a calculation of effective masses (r²SCAN on HSE06's structure, without spin-orbit coupling) run on Al3GaN4 (space group No. 6) finished: vertical energy spacing from the valence band edge to the next band below = 0.01 eV